Relaxed structures from a DFT study of Si on Hf's site near the interface of Hf0.5Zr0.5O2/SiO2 on Si(001)

They can include metastable forms and reference structures, such as a clean host or a free molecule. Learned potentials proposed many of the starting structures, and made any amorphous part.

A periodic cell (H4Hf16O130Si123Zr16), relaxed in r2SCAN:
289
Lattice="10.8885 0 0 0 10.8885 0 1.0861 -0.355 38.0228" pbc="T T T"
O 2.881 2.709 0.168
O 8.337 8.093 0.223
Si 4.052 3.842 0.325
Si 9.479 9.249 0.295
Si 1.617 1.714 0.443
Si 2.016 7.013 0.408
Si 4.117 9.352 0.416
Si 7.224 6.948 0.523
Si 7.531 1.779 0.588
Si 9.204 3.554 0.617
Si 2.848 0.021 1.612
Si 0.258 8.119 1.559
Si 8.498 -0.002 1.732
Si 5.694 2.757 1.669
Si 5.647 8.17 1.75
Si 3.042 5.436 1.753
Si 8.33 5.356 1.81
Si 0.119 2.741 1.87
Si 4.288 1.345 2.977
Si 9.802 6.764 3.007
Si 1.55 9.504 2.998
Si 1.574 4.128 3.089
Si 4.361 6.781 3.139
Si 7.046 9.545 3.052
Si 9.801 1.269 3.202
Si 6.946 4.076 3.167
Si 5.64 -0.005 4.384
Si 2.942 2.7 4.378
Si 8.363 2.675 4.442
Si 0.225 5.459 4.449
Si 8.415 8.133 4.368
Si 2.925 8.162 4.385
Si 5.66 5.436 4.535
Si 0.273 10.803 4.488
Si 1.617 1.333 5.784
Si 6.993 1.33 5.774
Si 4.265 4.045 5.795
Si 9.743 4.057 5.773
Si 1.582 6.816 5.777
Si 7.07 6.802 5.801
Si 4.295 9.509 5.759
Si 9.75 9.465 5.784
Si 8.374 -0.04 7.095
Si 0.22 2.687 7.12
Si 5.649 2.693 7.128
Si 2.919 5.435 7.119
Si 5.667 8.151 7.125
Si 2.956 -0.024 7.151
Si 8.398 5.41 7.155
Si 0.214 8.124 7.151
Si 4.319 1.341 8.499
Si 9.72 1.322 8.461
Si 7.009 4.042 8.491
Si 1.566 4.077 8.466
Si 4.302 6.764 8.477
Si 9.75 6.771 8.515
Si 1.577 9.484 8.491
Si 7.038 9.509 8.475
Si 11.058 -0.061 9.808
Si 5.698 -0.019 9.828
Si 8.353 2.662 9.845
Si 2.962 2.75 9.802
Si 5.651 5.399 9.848
Si 2.952 8.121 9.842
Si 8.365 8.133 9.846
Si 11.095 5.397 9.852
Si 1.57 1.349 11.031
Si 9.694 4.048 11.178
Si 1.582 6.748 11.194
Si 6.995 6.771 11.197
Si 4.373 9.481 11.152
Si 9.698 9.49 11.228
Si 7.006 1.314 11.258
Si 4.316 4.054 11.254
Si 2.993 0.049 12.322
Si 11.09 2.631 12.404
Si 11.097 8.112 12.521
Si 8.303 -0.092 12.642
Si 5.66 2.676 12.648
Si 2.954 5.437 12.594
Si 8.331 5.412 12.556
Si 5.679 8.127 12.601
Si 1.675 9.566 13.612
Si 9.749 1.308 13.822
Si 1.562 3.956 13.758
Si 4.257 1.242 13.91
Si 9.735 6.765 13.899
Si 6.982 4.085 14.014
Si 4.232 6.865 14.005
Si 6.994 9.432 14.12
Si 0.481 0.1 14.981
Si 10.951 5.143 15.044
Si 2.596 2.363 15.125
Si 8.726 2.941 15.125
Si 3.246 8.731 15.125
Si 5.079 10.331 15.203
Si 5.795 5.721 15.313
Si 8.215 7.784 15.403
O 1.49 1.242 15.593
O 9.851 4.039 15.629
O 7.022 6.717 15.709
H 0.862 5.777 16.115
O 10.97 9.995 16.23
O 8.191 2.165 16.458
O 3.099 3.01 16.528
H 5.333 -0.134 16.61
O 2.405 8.603 16.558
O 5.058 5.429 16.747
O 8.855 8 16.903
Si 1.112 9.288 17.281
O 6.563 3.666 17.806
Si 7.879 2.737 17.935
O 10.058 5.8 17.853
O 1.108 3.875 18.048
Si 2.626 3.243 18.061
Si 5.327 4.655 18.141
Si 9.771 7.377 18.09
O 11.189 8.156 18.091
O 1.632 10.439 18.264
O 9.262 3.404 18.487
Si 10.543 4.426 18.587
O 3.874 4.117 18.651
O 7.376 1.535 18.854
O 2.648 1.863 18.906
Si 1.753 0.638 19.437
O 5.919 5.55 19.361
O 9.023 7.549 19.537
O 11.205 1.287 19.866
O 6.528 10.208 19.934
O 10.774 4.771 20.139
Si 7.335 0.707 20.218
O 8.886 0.375 20.574
O 2.301 -0.171 20.727
Si 6.38 5.241 20.89
O 10.617 8.999 21.01
Si 10.185 1.137 21.096
Si 9.402 7.995 21.062
O 7.881 4.73 21.179
Hf 6.171 8.824 21.25
O 6.79 1.526 21.492
O 5.351 4.159 21.57
O 6.34 6.737 21.564
O 3.633 6 21.706
Zr 9.835 4.598 21.819
O 8.077 8.565 21.849
O 9.947 2.528 21.937
Zr 1.289 9.675 22.05
O 9.603 6.716 22.09
O 1.758 7.756 22.128
O 4.279 8.53 22.061
O 2.671 3.576 22.206
Si 3.943 4.507 22.28
O 10.788 0.322 22.382
Si 3.236 7.331 22.469
O 6.127 10.058 22.746
O 4.366 1.244 23.062
O 11.351 4.894 23.185
Zr 7.743 6.716 23.304
Hf 6.359 1.093 23.366
O 2.695 10.177 23.584
O 1.709 1.795 23.763
Si 3.029 0.871 23.872
O 8.911 4.958 23.909
O 6.509 5.195 23.902
Hf 10.362 1.647 24.016
O 3.948 4.699 23.953
O 8.31 2.003 24.143
Hf 1.935 3.905 24.14
O 3.479 7.328 24.122
O 6.038 7.741 24.235
Zr 4.732 9.27 24.156
Zr 10.565 6.148 24.761
O 8.762 7.498 24.834
O 11.544 7.868 24.775
O 5.944 2.374 24.899
O 10.569 0.023 24.971
Zr 7.505 3.766 25.023
Hf 5.106 6.08 25.12
O 6.119 10.573 25.112
O 11.042 3.122 25.266
O 3.577 0.812 25.415
O 1.504 5.554 25.494
O 2.706 3.209 25.985
Hf 2.165 7.488 26.002
O 3.756 9 26.026
O 5.599 4.349 26.183
Zr 4.531 2.578 26.36
O 6.792 6.376 26.47
O 3.81 6.274 26.64
O 9.855 6.059 26.679
O 8.647 9.732 26.666
Hf 8.407 7.577 26.85
Hf 10.54 10.519 26.886
O 7.955 3.688 26.977
O 1.308 9.228 27.014
Zr 6.804 10.538 26.976
O 1.521 0.896 27.115
Zr 3.051 10.54 27.125
O 10.005 1.56 27.221
Hf 0.923 2.817 27.183
O 4.877 0.793 27.535
O 6.492 8.752 27.736
Zr 6.543 4.952 28.016
O 1.788 6.904 28.102
O 7.38 1.135 28.232
O 9.984 7.963 28.208
O 5 3.366 28.338
O 10.437 3.985 28.281
O 2.32 3.774 28.412
Hf 8.918 2.582 28.511
Zr 3.243 5.589 28.539
O 8.102 6.144 28.663
Hf 10.04 5.922 28.863
O 5.195 6.328 29.007
O 2.849 9.671 29.043
O 10.625 10.391 29.025
Zr 11.716 8.582 29.125
Zr 5.727 1.745 29.401
O 7.296 3.473 29.543
O 0.913 1.952 29.572
Hf 5.776 8.247 29.567
O 5.493 10.453 29.867
O 3.77 1.473 29.994
Hf 2.415 2.976 30.321
O 11.128 6.973 30.279
O 9.242 1.898 30.408
O 2.936 5.126 30.462
O 7.393 8.123 30.536
Zr 10.911 0.538 30.743
Hf 3.645 10.358 30.695
O 9.604 4.685 30.843
O 4.436 8.453 31.058
O 0.957 9.404 31.054
O 5.877 2.516 31.398
Zr 7.963 3.276 31.547
O 2.041 0.866 31.75
O 1.108 3.712 31.784
Si 10.625 4.523 32.075
Si 7.744 8.421 32.086
O 3.548 3.391 32.182
O 7.109 4.999 32.182
Hf 11.205 7.888 32.281
O 2.431 7.244 32.417
O 9.212 7.888 32.355
O 7.505 9.988 32.38
O 9.916 0.158 32.469
Zr 2.554 5.205 32.584
Si 4.868 2.624 32.67
O 7.816 1.735 32.789
O 11.255 5.836 32.76
O 3.287 9.858 32.863
O 6.543 7.64 32.951
Si 8.421 0.27 33.059
Si 2.808 0.495 33.15
O 4.316 1.147 33.077
O 4.77 5.974 33.09
Hf 4.096 7.967 33.136
O 9.798 3.605 33.176
Si 6.416 5.974 33.233
O 5.466 3.367 33.992
O 11.24 8.736 34.075
O 1.959 0.78 34.455
O 2.461 5.207 34.546
O 7.223 5.827 34.638
O 8.226 0.052 34.671
Si 10.011 3.437 34.838
O 3.439 7.617 34.981
O 11.536 2.891 35.181
O 8.821 2.496 35.362
O 9.669 4.907 35.402
O 9.287 7.465 35.364
O 3.503 2.569 35.457
Si 5.13 2.83 35.51
Si 10.781 8.143 35.492
Si 1.979 1.969 35.566
Si 8.522 6.056 35.596
Si 2.457 6.449 35.582
Si 7.818 1.249 35.676
O 6.211 1.601 35.655
O 11.841 6.979 35.87
O 10.827 9.229 36.727
O 5.455 3.835 36.752
O 1.881 1.273 37.025
O 2.876 5.851 37.035
O 7.893 5.979 37.09
O 8.172 0.776 37.169
H 5.847 9.556 37.219
H 10.777 3.621 37.312
O 4.12 7.856 37.982

A periodic cell (H4Hf16O130Si123Zr16), relaxed in HSE06:
289
Lattice="10.8885 0 0 0 10.8885 0 1.0861 -0.355 38.0228" pbc="T T T"
O 2.881 2.692 0.176
O 8.341 8.083 0.236
Si 4.054 3.82 0.31
Si 9.488 9.232 0.286
Si 1.622 1.694 0.438
Si 2.028 7.015 0.391
Si 4.124 9.354 0.439
Si 7.231 6.936 0.52
Si 7.533 1.769 0.588
Si 9.203 3.544 0.633
Si 2.853 0.021 1.637
Si 0.269 8.115 1.562
Si 8.508 -0.012 1.728
Si 5.698 2.752 1.673
Si 3.051 5.432 1.738
Si 8.336 5.354 1.823
Si 5.657 8.162 1.758
Si 0.128 2.731 1.868
Si 4.296 1.351 2.994
Si 9.811 6.767 3.015
Si 1.552 9.503 3.016
Si 1.583 4.13 3.085
Si 4.365 6.775 3.144
Si 7.057 9.545 3.059
Si 9.806 1.266 3.206
Si 6.948 4.077 3.176
Si 5.655 0.002 4.395
Si 2.954 2.714 4.389
Si 8.374 2.682 4.449
Si 8.429 8.142 4.38
Si 2.938 8.165 4.398
Si 5.669 5.442 4.549
Si 0.24 5.464 4.454
Si 0.28 10.811 4.507
Si 1.629 1.35 5.798
Si 7.005 1.342 5.79
Si 4.275 4.059 5.815
Si 9.756 4.069 5.783
Si 1.592 6.824 5.793
Si 7.082 6.815 5.815
Si 4.309 9.522 5.773
Si 9.757 9.475 5.807
Si 8.386 -0.02 7.12
Si 0.238 2.709 7.138
Si 5.664 2.71 7.148
Si 2.934 5.453 7.143
Si 5.686 8.173 7.144
Si 2.977 -0.001 7.168
Si 8.419 5.43 7.171
Si 0.23 8.14 7.173
Si 9.741 1.344 8.48
Si 4.337 1.365 8.532
Si 1.584 4.098 8.497
Si 7.027 4.066 8.507
Si 4.316 6.794 8.496
Si 9.768 6.791 8.546
Si 1.595 9.511 8.507
Si 7.048 9.536 8.508
Si 11.084 -0.031 9.832
Si 2.978 2.774 9.842
Si 5.713 0.01 9.876
Si 8.378 2.691 9.86
Si 5.671 5.433 9.86
Si 11.126 5.428 9.891
Si 2.976 8.164 9.865
Si 8.391 8.171 9.876
Si 1.589 1.367 11.08
Si 9.72 4.067 11.203
Si 1.612 6.804 11.227
Si 7.004 6.816 11.211
Si 4.371 9.525 11.21
Si 7.047 1.347 11.288
Si 4.337 4.102 11.275
Si 9.733 9.529 11.264
Si 2.985 0.074 12.419
Si 11.107 2.648 12.45
Si 8.36 5.464 12.544
Si 5.693 2.724 12.65
Si 2.997 5.512 12.624
Si 5.698 8.172 12.638
Si 11.137 8.166 12.575
Si 8.355 -0.048 12.689
Si 1.583 4.027 13.744
Si 1.681 9.597 13.767
Si 4.304 1.309 13.936
Si 9.801 1.322 13.921
Si 9.748 6.807 13.906
Si 7.021 4.148 13.988
Si 4.269 6.933 14.076
Si 7.03 9.47 14.143
Si 10.963 5.187 15.047
Si 2.658 2.487 15.117
Si 8.735 3.002 15.123
Si 0.555 0.173 15.173
Si 5.14 10.406 15.231
Si 5.867 5.766 15.323
Si 3.309 8.812 15.254
Si 8.262 7.831 15.44
O 1.573 1.369 15.594
O 9.862 4.09 15.63
O 7.082 6.759 15.773
H 0.857 5.824 16.128
O 8.118 2.264 16.435
O 3.092 3.179 16.519
H 5.426 -0.052 16.629
O 11.21 10.271 16.593
O 5.131 5.381 16.724
O 2.564 8.781 16.75
O 8.965 8.098 16.906
Si 1.304 9.415 17.579
Si 7.852 2.741 17.949
O 10.075 5.902 17.911
Si 2.581 3.361 18.043
O 6.463 3.561 17.971
O 1.066 3.98 18.058
Si 9.845 7.487 18.133
Si 5.305 4.668 18.157
O 11.28 8.227 18.185
O 9.212 3.487 18.447
Si 10.496 4.494 18.605
O 3.819 4.225 18.662
O 7.516 1.437 18.806
O 2.568 1.954 18.828
O 1.873 10.324 18.8
O 5.917 5.628 19.308
O 9.08 7.679 19.568
Si 1.834 0.805 19.67
O 11.176 1.249 19.91
O 6.485 10.192 19.962
Si 7.335 0.667 20.192
O 10.682 4.745 20.179
O 8.853 0.307 20.656
Si 6.332 5.299 20.844
O 2.498 0.632 21.134
Si 10.168 1.066 21.14
O 7.795 4.693 21.126
Si 9.312 7.975 21.145
Hf 6.068 8.855 21.325
O 6.744 1.549 21.407
O 10.465 8.992 21.43
O 5.237 4.281 21.494
O 6.284 6.776 21.531
O 3.537 6.2 21.683
Zr 9.703 4.554 21.821
O 7.973 8.521 21.912
O 9.893 2.469 21.974
O 2.656 3.674 22.107
O 9.468 6.648 22.118
O 4.186 8.727 22.103
Si 3.856 4.697 22.208
O 1.649 7.919 22.198
O 10.788 0.303 22.427
Si 3.138 7.528 22.484
Si 2.709 0.79 22.743
O 6.194 10.056 22.841
O 4.316 0.816 23.012
Zr 11.444 9.278 23.145
O 11.234 4.818 23.185
Hf 6.427 1.094 23.292
Zr 7.599 6.819 23.364
O 2.379 10.203 23.443
O 1.686 1.828 23.509
O 6.405 5.254 23.827
O 3.837 4.834 23.876
O 8.804 4.934 23.95
Hf 10.333 1.615 24.001
O 8.261 1.967 24.132
Hf 1.917 3.87 24.052
O 3.384 7.445 24.127
O 5.971 7.815 24.209
Zr 4.488 9.708 24.183
O 5.767 2.483 24.572
O 11.44 7.898 24.682
O 10.61 -0.165 24.831
Zr 10.448 6.046 24.751
O 8.795 7.5 24.831
Zr 7.349 3.796 24.948
Hf 5.039 6.17 25.046
O 6.151 -0.185 25.16
O 11.082 3.057 25.21
O 3.677 0.57 25.428
O 1.435 5.579 25.411
O 2.698 3.122 25.898
Hf 2.152 7.439 25.998
O 3.734 8.943 26.039
O 5.522 4.308 26.077
Zr 4.495 2.424 26.179
O 6.8 6.286 26.369
O 3.752 6.251 26.598
O 8.633 9.704 26.648
O 9.836 6 26.651
Hf 8.366 7.545 26.845
O 7.867 3.597 26.886
Hf 10.524 10.49 26.857
O 1.461 0.845 27.036
O 1.261 9.168 26.954
Zr 6.774 10.475 26.996
O 9.957 1.527 27.073
Hf 0.923 2.764 27.138
Zr 3.04 10.525 27.051
O 4.881 0.785 27.535
O 6.534 8.635 27.692
Zr 6.494 4.878 27.902
O 1.801 6.879 28.085
O 7.373 1.065 28.217
O 4.981 3.315 28.227
O 10.397 3.925 28.226
O 9.954 7.887 28.181
Hf 8.878 2.523 28.425
O 2.298 3.737 28.362
Zr 3.234 5.538 28.508
O 8.055 6.077 28.597
Hf 9.99 5.859 28.842
O 5.173 6.26 28.933
O 10.597 10.349 28.949
O 2.764 9.65 29.036
Zr 11.683 8.531 29.086
Zr 5.695 1.747 29.309
O 0.912 1.892 29.515
O 7.273 3.422 29.469
Hf 5.787 8.175 29.527
O 5.477 10.353 29.738
O 3.781 1.44 29.977
O 11.103 6.919 30.234
O 9.232 1.864 30.326
Hf 2.402 2.927 30.28
O 2.928 5.066 30.416
O 7.393 8.086 30.518
Hf 3.662 10.308 30.626
Zr 10.888 0.492 30.681
O 9.585 4.627 30.825
O 4.442 8.398 31.01
O 11.733 9.354 31.003
O 5.863 2.493 31.346
Zr 7.937 3.23 31.478
O 2.01 0.81 31.698
O 1.103 3.671 31.734
Si 10.617 4.467 32.048
O 3.533 3.357 32.148
Si 7.741 8.379 32.066
O 7.118 4.938 32.181
O 9.2 7.831 32.337
Hf 11.185 7.834 32.25
O 9.903 0.149 32.407
O 2.428 7.191 32.369
O 7.511 9.944 32.371
Zr 2.54 5.161 32.549
Si 4.855 2.584 32.621
O 7.811 1.704 32.721
O 11.26 5.78 32.714
O 3.28 9.815 32.793
O 6.543 7.593 32.922
Si 8.42 0.247 33.021
O 4.298 1.105 33.009
Si 2.793 0.449 33.09
O 4.78 5.936 33.062
Hf 4.095 7.921 33.084
O 9.821 3.558 33.165
Si 6.424 5.929 33.217
O 5.447 3.306 33.957
O 11.223 8.686 34.045
O 1.97 0.744 34.412
O 2.47 5.2 34.506
O 8.24 0.047 34.637
O 7.23 5.802 34.627
Si 10.025 3.402 34.823
O 3.446 7.602 34.934
O 11.545 2.843 35.181
O 8.832 2.468 35.34
O 3.509 2.513 35.441
O 9.67 4.869 35.387
O 9.298 7.425 35.362
Si 1.989 1.912 35.547
Si 5.131 2.782 35.483
Si 2.474 6.438 35.547
Si 10.787 8.109 35.474
O 6.225 1.568 35.628
Si 8.528 6.021 35.588
Si 7.832 1.227 35.66
O 11.858 6.957 35.844
O 5.453 3.783 36.73
O 10.834 9.19 36.715
O 1.904 1.224 37.01
O 2.903 5.868 37.007
O 7.91 5.959 37.087
O 8.181 0.777 37.16
H 10.762 3.609 37.323
H 5.854 9.571 37.25
O 4.125 7.869 37.993

A periodic cell (H4Hf16O130Si123Zr16), relaxed in HSE06:
289
Lattice="10.8885 0 0 0 10.8885 0 1.0861 -0.355 38.0228" pbc="T T T"
O 2.869 2.718 0.176
O 8.332 8.11 0.232
Si 4.043 3.845 0.313
Si 9.477 9.26 0.284
Si 1.61 1.719 0.439
Si 2.017 7.044 0.392
Si 4.115 9.381 0.436
Si 7.219 6.965 0.519
Si 7.524 1.793 0.585
Si 9.191 3.569 0.631
Si 2.843 0.046 1.633
Si 0.257 8.142 1.558
Si 8.497 0.014 1.726
Si 5.688 2.775 1.67
Si 3.04 5.458 1.736
Si 8.324 5.38 1.818
Si 5.646 8.189 1.756
Si 0.116 2.757 1.867
Si 4.285 1.375 2.989
Si 9.8 6.792 3.01
Si 1.542 9.528 3.011
Si 1.572 4.155 3.081
Si 4.355 6.8 3.14
Si 7.046 9.57 3.055
Si 9.795 1.29 3.203
Si 6.938 4.101 3.171
Si 5.643 0.026 4.39
Si 2.942 2.738 4.383
Si 8.363 2.706 4.444
Si 0.228 5.489 4.448
Si 2.926 8.189 4.393
Si 8.417 8.166 4.374
Si 5.658 5.466 4.543
Si 0.269 10.835 4.501
Si 1.619 1.373 5.791
Si 6.993 1.365 5.783
Si 4.263 4.081 5.807
Si 9.744 4.092 5.777
Si 1.58 6.847 5.786
Si 7.071 6.838 5.808
Si 4.297 9.545 5.766
Si 9.745 9.498 5.799
Si 8.374 0.002 7.111
Si 0.226 2.732 7.129
Si 5.65 2.732 7.139
Si 2.922 5.475 7.133
Si 5.674 8.194 7.136
Si 2.964 0.021 7.16
Si 8.406 5.453 7.163
Si 0.217 8.162 7.164
Si 4.325 1.385 8.523
Si 9.728 1.366 8.47
Si 1.572 4.12 8.486
Si 7.012 4.087 8.496
Si 4.304 6.815 8.486
Si 9.755 6.813 8.536
Si 1.582 9.534 8.497
Si 7.037 9.555 8.497
Si 11.07 -0.011 9.821
Si 8.363 2.712 9.846
Si 2.966 2.794 9.83
Si 5.702 0.029 9.864
Si 11.114 5.45 9.878
Si 5.658 5.454 9.85
Si 2.963 8.185 9.853
Si 8.378 8.191 9.867
Si 1.576 1.388 11.066
Si 9.704 4.09 11.185
Si 1.598 6.827 11.214
Si 6.991 6.835 11.202
Si 4.361 9.541 11.195
Si 7.037 1.365 11.275
Si 4.324 4.12 11.262
Si 9.719 9.549 11.255
Si 2.974 0.092 12.398
Si 11.086 2.668 12.428
Si 8.351 5.484 12.533
Si 5.683 2.739 12.634
Si 2.982 5.531 12.606
Si 5.685 8.189 12.628
Si 11.122 8.187 12.563
Si 8.341 -0.029 12.681
Si 1.557 4.051 13.715
Si 1.673 9.616 13.746
Si 4.291 1.324 13.915
Si 9.792 1.342 13.907
Si 9.733 6.831 13.899
Si 7.018 4.156 13.97
Si 4.257 6.941 14.062
Si 7.013 9.49 14.136
Si 10.947 5.21 15.036
Si 2.64 2.514 15.073
Si 8.729 3.016 15.12
Si 0.552 0.196 15.152
Si 3.292 8.816 15.233
Si 5.117 10.421 15.22
Si 5.862 5.769 15.297
Si 8.242 7.852 15.436
O 1.569 1.394 15.581
O 9.849 4.113 15.622
O 7.064 6.773 15.75
H 0.836 5.849 16.119
O 8.126 2.272 16.435
O 3.083 3.256 16.446
H 5.4 -0.034 16.617
O 11.195 10.28 16.562
O 5.147 5.35 16.697
O 2.531 8.762 16.719
O 8.926 8.113 16.911
Si 1.276 9.407 17.546
O 10.03 5.921 17.932
Si 7.868 2.725 17.959
Si 2.571 3.401 17.972
O 6.468 3.531 17.99
O 1.065 4.036 18.008
Si 5.318 4.653 18.135
Si 9.801 7.51 18.147
O 11.244 8.238 18.168
O 9.226 3.487 18.45
O 3.825 4.215 18.632
Si 10.497 4.513 18.595
O 2.514 1.958 18.68
O 7.543 1.408 18.802
O 1.861 10.319 18.758
O 5.938 5.636 19.264
Si 1.802 0.83 19.564
O 9.04 7.719 19.581
O 11.148 1.256 19.846
O 6.475 10.175 19.997
Si 7.347 0.642 20.195
O 10.75 4.748 20.166
O 8.864 0.29 20.667
Si 6.43 5.316 20.776
O 2.502 0.737 21.026
O 7.902 4.728 21.032
Si 10.181 1.07 21.114
Si 9.3 8.037 21.158
O 6.78 1.548 21.404
Hf 6.013 8.843 21.37
O 10.486 9.028 21.383
O 5.403 4.272 21.471
O 6.344 6.768 21.49
O 3.099 3.203 21.629
O 3.394 5.934 21.672
Zr 9.765 4.597 21.807
O 9.919 2.5 21.92
O 4.128 8.488 22.01
O 7.958 8.575 21.956
Si 3.952 4.484 22.108
O 9.486 6.69 22.111
O 1.589 7.762 22.214
Si 2.902 1.701 22.276
O 10.839 0.34 22.401
Si 3.08 7.327 22.464
O 5.945 10.142 22.81
O 4.263 1.108 22.941
Zr 11.515 9.281 23.108
O 11.299 4.815 23.234
Hf 6.482 1.137 23.305
Zr 7.586 6.812 23.343
O 1.71 2.082 23.372
O 2.37 10.027 23.513
O 3.781 4.489 23.758
O 6.401 5.205 23.808
Hf 10.407 1.662 23.945
O 8.828 4.952 23.928
O 8.324 2.013 24.102
O 3.327 7.113 24.099
O 6.002 7.728 24.144
Zr 4.217 10.033 24.072
Hf 1.857 3.97 24.369
O 5.827 2.52 24.57
O 11.443 7.899 24.698
O 10.616 -0.089 24.829
Zr 10.405 6.111 24.767
O 8.778 7.513 24.839
Zr 7.391 3.808 24.945
Hf 5.048 6.148 25.003
O 6.216 -0.039 25.131
O 11.105 3.006 25.322
O 3.661 0.656 25.409
O 1.361 5.576 25.558
O 3.674 9 25.898
Hf 2.177 7.474 25.97
O 2.704 3.136 26.065
O 5.515 4.319 26.07
Zr 4.535 2.44 26.192
O 6.765 6.312 26.372
O 3.763 6.256 26.587
O 8.633 9.709 26.638
O 9.775 6.007 26.653
Hf 8.334 7.566 26.846
Hf 10.523 10.496 26.832
O 7.851 3.623 26.9
Zr 6.783 10.517 26.943
O 1.467 0.823 27.047
O 1.258 9.174 26.952
Zr 3.034 10.52 27.043
O 9.957 1.511 27.171
Hf 0.911 2.728 27.299
O 4.864 0.774 27.531
O 6.487 8.687 27.676
Zr 6.465 4.903 27.898
O 1.842 6.946 28.091
O 7.344 1.085 28.216
O 4.974 3.309 28.215
O 9.944 7.895 28.175
O 10.355 3.947 28.262
Hf 8.836 2.545 28.436
O 2.253 3.817 28.439
Zr 3.231 5.594 28.524
O 8.016 6.108 28.605
Hf 9.947 5.881 28.858
O 5.168 6.3 28.938
O 2.788 9.668 29.005
O 10.601 10.358 28.951
Zr 11.678 8.547 29.075
Zr 5.676 1.741 29.328
O 0.931 1.917 29.481
O 7.241 3.441 29.488
Hf 5.77 8.223 29.52
O 5.459 10.407 29.789
O 3.757 1.468 29.984
O 11.095 6.938 30.23
O 9.239 1.897 30.332
Hf 2.406 2.973 30.313
O 2.976 5.103 30.451
O 7.38 8.132 30.504
Hf 3.628 10.334 30.631
Zr 10.877 0.516 30.665
O 9.554 4.673 30.841
O 4.421 8.43 31.008
O 11.767 9.38 30.992
O 5.84 2.513 31.36
Zr 7.916 3.261 31.484
O 1.986 0.853 31.703
O 1.08 3.719 31.721
Si 10.596 4.511 32.055
Si 7.731 8.41 32.055
O 3.508 3.376 32.182
O 7.095 4.961 32.187
Hf 11.18 7.873 32.246
O 9.193 7.867 32.316
O 9.891 0.149 32.383
O 2.415 7.227 32.377
O 7.493 9.97 32.376
Si 4.838 2.605 32.637
Zr 2.529 5.2 32.555
O 7.813 1.727 32.716
O 11.246 5.821 32.721
O 3.248 9.846 32.792
O 6.534 7.62 32.909
Si 8.415 0.268 33.015
O 4.279 1.126 33.021
Si 2.77 0.48 33.094
O 4.765 5.971 33.073
Hf 4.083 7.958 33.084
O 9.813 3.593 33.172
Si 6.409 5.961 33.219
O 5.441 3.329 33.965
O 11.207 8.721 34.041
O 1.947 0.776 34.416
O 2.46 5.233 34.512
O 8.246 0.077 34.633
O 7.218 5.837 34.626
Si 10.016 3.435 34.829
O 3.435 7.639 34.935
O 11.535 2.878 35.187
O 8.822 2.5 35.342
O 3.501 2.535 35.446
O 9.658 4.902 35.393
O 9.286 7.457 35.357
Si 5.123 2.802 35.49
Si 2.464 6.474 35.549
Si 10.774 8.142 35.471
O 6.219 1.588 35.629
Si 1.976 1.943 35.551
Si 8.515 6.054 35.589
Si 7.828 1.253 35.658
O 11.848 6.993 35.84
O 5.446 3.805 36.734
O 10.82 9.223 36.712
O 1.891 1.251 37.013
O 2.889 5.9 37.008
O 7.894 5.993 37.086
O 8.178 0.799 37.157
H 5.845 9.597 37.246
H 10.752 3.634 37.321
O 4.116 7.895 37.991
